Computed values

the aqueous cleavage of the Ge-O bond of Ge(OH)3-OGe(OH)3 (a cluster model of GeO2) by HCl, 3 further explicit waters, etchant at 1 mol/L, its parts already together, associative path | ωB97M-V/SMD//B3LYP-D4 (remark: this method missed its lab check) | overall free-energy barrier ΔG‡ (25 °C, largest climb from the reactants or any earlier minimum): 20.6 kJ/mol | log10 of the reaction rate per bond in 1/s from the Eyring equation at 25 °C with the preassociated etchant complex at 1 M: 9.2
silicon–bromine bond scission in SiH3-Br on reaction with HF2⁻ under aqueous conditions, 3 additional explicit water molecules, 1 M etchant, associative pathway, not the lowest path found | ωB97M-V/C-PCM//B3LYP-D4 (remark: this method missed its lab check; rough, as a constrained structure stands in for a saddle) | overall free-energy barrier ΔG‡ (25 °C, largest climb from the reactants or any earlier minimum): 47.5 kJ/mol
cleavage of the Si–Ge bond by aqueous F⁻ in the Si(SiH3)2(OH)-GeH3 cluster model of SiGe, 3 added explicit waters, c(etchant) = 1 mol/L, along the associative path | r2SCAN-D4/SMD//B3LYP-D4 (remark: this method missed its lab check; rough, as its top isn't a saddle; a lower path may exist; ωB97M-V's barriers for Ge and SiGe are far above those from measured etch rates) | overall free-energy barrier ΔG‡ (25 °C, largest climb from the reactants or any earlier minimum): 62.0 kJ/mol | log10 of the Eyring rate constant per bond (s⁻¹) at 25 °C and 1 M etchant: 1.9
rupture of the Si–O linkage of Si(OSiH3)F2-OSiH3 (a molecular model of SiO2) in water on attack by HO2⁻ (whose O–O linkage stays intact), 3 added explicit waters, c(etchant) = 1 mol/L, along the associative path | r2SCAN-D4/SMD//B3LYP-D4 (remark: this method missed its lab check) | Δ‡G at 25 °C (greatest increase from the reactants or any preceding local minimum, counting those off the path): 55.9 kJ/mol | log10 of the Eyring rate constant per bond (s⁻¹) at 25 °C and 1 M etchant: 3.0
aqueous cleavage of the Si-Si bond of SiH2(OH)-SiH2CH3 (a cluster model of carbon-doped silicon) by OH⁻, 3 additional explicit water molecules, 1 M etchant, associative pathway, not the lowest path found | LC-ωPBE-D3(BJ)/SMD//B3LYP-D4 (remark: this method missed its lab check) | overall free-energy barrier ΔG‡ (25 °C, largest climb from the reactants or any earlier minimum): 76.9 kJ/mol
Si–N bond-breaking reaction of Si(OH)3-N(SiH3)2 (a cluster representing silicon nitride) with HF and H3PO4 in water, 3 extra explicit H2O, [preassociated etchant] = 1 M, associative mechanism | ωB97M-V/C-PCM//B3LYP-D4 (remark: this method missed its lab check; ωB97M-V's Si-N barriers are far below those from measured etch rates) | overall free-energy barrier ΔG‡ (25 °C, largest climb from the reactants or any earlier minimum): 62.8 kJ/mol | log10 of the reaction rate per bond in 1/s from the Eyring equation at 25 °C with the preassociated etchant complex at 1 M: 1.8
aqueous-phase Si–O bond scission in the SiO2 cluster model SiF3-OSi(OH)3 by HF in the presence of H3PO4, 3 extra explicit H2O, [preassociated etchant] = 1 M, associative mechanism | r2SCAN-D4/SMD//B3LYP-D4 (remark: this method missed its lab check) | overall free-energy barrier ΔG‡ (25 °C, largest climb from the reactants or any earlier minimum): 28.3 kJ/mol | log10 of the reaction rate per bond in 1/s from the Eyring equation at 25 °C with the preassociated etchant complex at 1 M: 7.8
the aqueous oxidation of the Ge-Si bond of Ge(OH)3-SiH3 (a cluster model of SiGe) by HO2⁻, 3 further explicit waters, etchant at 1 mol/L, an alternative to the lowest path found, multistep oxidation | ωB97M-V/SMD//B3LYP-D4 (remark: this method missed its lab check; ωB97M-V's barriers for Ge and SiGe are far above those from measured etch rates) | overall free-energy barrier ΔG‡ (25 °C, largest climb from the reactants or any earlier minimum): 82.2 kJ/mol